Computed values

Ti (titanium) in Cccm was studied in DFT-HSE06, where its density of states within about 0.2 eV of the Fermi energy equals 1.321 states/eV per atom.

Within HISS, YRu2Cd3 in P6/mmm (at 15 GPa) is found to have a density of states within about 0.2 eV of the Fermi energy of 0.648 states/eV per atom.

Within r²SCAN+rVV10, AlNbRu2Co2 in Imm2 is found to have a density of states within about 0.2 eV of the Fermi energy of 0.907 states/eV per atom.

TiHfGe in P4/nmm (ε_biax = +2% in the (110) plane) was studied in rMS-RPBEl, where its density of states within about 0.2 eV of the Fermi energy equals 0.781 states/eV per atom.

Within DFT-PBEsol, Mn2NbTe6 in C2/m is found to have a density of states within about 0.2 eV of the Fermi energy of 0.550 states/eV per atom, a DOS spin polarization near E_F of -13.18 % and a maximum local spin moment of 3.173 Bohr magnetons.

CdFe4Ta in F-43m was studied in PBEsol+SOC, where its density of states within about 0.2 eV of the Fermi energy equals 0.713 states/eV per atom, its maximum local spin moment equals 1.810 Bohr magnetons and its highest atom-resolved orbital moment m_L in absolute value equals 0.061 Bohr magnetons.

Within AM05+SOC, Ni2Cu5Co in I4/mmm is found to have a density of states within about 0.2 eV of the Fermi energy of 1.143 states/eV per atom, a maximum local spin moment of 1.416 Bohr magnetons and a highest atom-resolved orbital moment m_L in absolute value of 0.127 Bohr magnetons.

VMn2S4 in C2/m was studied in TM, where its density of states within about 0.2 eV of the Fermi energy equals 0.606 states/eV per atom, its DOS spin polarization near E_F equals -32.24 % and its maximum local spin moment equals 2.194 Bohr magnetons.

Within rSCAN, Ba2OsP2 in I4/mmm (at 4 GPa) (remark: doubtful: differences from other cells or methods may come from unequal k-meshes, smearings or other settings) is found to have a density of states within about 0.2 eV of the Fermi energy of 0.430 states/eV per atom.

GaPt2Fe in P4/mmm was studied in DFT (LDA), where its density of states within about 0.2 eV of the Fermi energy equals 0.940 states/eV per atom, its mean carrier speed at the Fermi energy equals 1.854 10⁵ m/s, its DOS spin polarization near E_F equals -86.70 %, its Hill shear modulus equals 80.20 GPa, its aggregate Young's modulus Y (VRH) equals 216.2 GPa and its elastic constant C11 equals 314.7 GPa.

Ga4Nb3Ti in Pmm2 was studied in DFT-HSE06, where its density of states within about 0.2 eV of the Fermi energy equals 0.314 states/eV per atom.

AlNb2Ti in P4_2/mmc was studied in HISS, where its density of states within about 0.2 eV of the Fermi energy equals 0.854 states/eV per atom.

Hf2ZrVMn2Si4 in Cm was studied in DFT-HSE06, where its density of states within about 0.2 eV of the Fermi energy equals 0.322 states/eV per atom.

TiPt3 in Pmmn was studied in DFT-PBEsol, where its density of states within about 0.2 eV of the Fermi energy equals 0.430 states/eV per atom.

Within r²SCAN-L, ScCu5 in F-43m is found to have a density of states within about 0.2 eV of the Fermi energy of 0.619 states/eV per atom.

Within DFT (LDA), Pt3Nb in Pm-3m (-0.75% strain applied along the [001] axis) is found to have a density of states within about 0.2 eV of the Fermi energy of 1.365 states/eV per atom and a mean carrier speed at the Fermi energy of 2.507 10⁵ m/s.

Within vdW-DF-C09, FeTi2Te4 in C2/m is found to have a density of states within about 0.2 eV of the Fermi energy of 0.765 states/eV per atom.

PbMgBa6O2 in Fm-3m (ε_biax = +1% in the (001) plane) was studied in DFT (LDA), where its density of states within about 0.2 eV of the Fermi energy equals 0.954 states/eV per atom, its E_strained − E_unstrained equals 1.205 meV per atom and its average in-plane stress (tensile positive) equals 0.601 GPa.

Al4Ni3Ru in P4/mmm was studied in rSCAN, where its density of states within about 0.2 eV of the Fermi energy equals 0.342 states/eV per atom.

Al6CuIr3 in P3m1 (ε_biax = +2% in the (0001) plane) was studied in optB88-vdW, where its density of states within about 0.2 eV of the Fermi energy equals 0.430 states/eV per atom.

In2AgPt3 in P4/mmm was studied in DFT-HSE06, where its density of states within about 0.2 eV of the Fermi energy equals 0.295 states/eV per atom.

NiZr2Si2 in Immm was studied in DFT (LDA), where its density of states within about 0.2 eV of the Fermi energy equals 0.717 states/eV per atom.

Al5CuRh4 in P4/mmm (ε_biax = +1.2% in the (001) plane) was studied in DFT-PBEsol (remark: doubtful), where its density of states within about 0.2 eV of the Fermi energy equals 0.288 states/eV per atom.

NbTi2SiGe5 in C2 was studied in AM05, where its density of states within about 0.2 eV of the Fermi energy equals 0.339 states/eV per atom.

RuCu3Al4 in P4/mmm was studied in DFT-r2SCAN, where its density of states within about 0.2 eV of the Fermi energy equals 0.250 states/eV per atom.

GaCu2Ca in R-3m (lattice fixed to that of CaCu2Al) was studied in WC, where its density of states within about 0.2 eV of the Fermi energy equals 0.434 states/eV per atom and its mean carrier speed at the Fermi energy equals 7.163 10⁵ m/s.

Within DFT-HSE06, Cr7Ge in Pm-3 is found to have a density of states within about 0.2 eV of the Fermi energy of 0.436 states/eV per atom.

Within DFT-PBEsol, Pt3TiHf4 in Cmmm is found to have a density of states within about 0.2 eV of the Fermi energy of 1.168 states/eV per atom.

ZnSe (zinc monoselenide) in P6_3/mmc was studied in DFT (LDA), where its density of states within about 0.2 eV of the Fermi energy equals 0.174 states/eV per atom and its mean carrier speed at the Fermi energy equals 3.681 10⁵ m/s.

Bi5As4Te in Immm was studied in mBEEF, where its density of states within about 0.2 eV of the Fermi energy equals 0.363 states/eV per atom.

Within DFT-PBEsol, AlZnNd in P-62m (remark: doubtful) is found to have a density of states within about 0.2 eV of the Fermi energy of 1.805 states/eV per atom.

Cr3Co in Pm-3n (+1.6% uniaxial strain along [001], other dimensions held) was studied in DFT-PBEsol, where its density of states within about 0.2 eV of the Fermi energy equals 1.444 states/eV per atom, its DOS spin polarization near E_F equals -9.75 %, its maximum local spin moment equals 0.717 Bohr magnetons, its MAE per atom (> 0 for easy axis) equals -0.005 meV per atom, its magnetocrystalline anisotropy energy density (positive for an easy axis) equals -0.070 MJ/m³ and its atomic orbital magnetic moment (most magnetic element) equals 0.037 Bohr magnetons.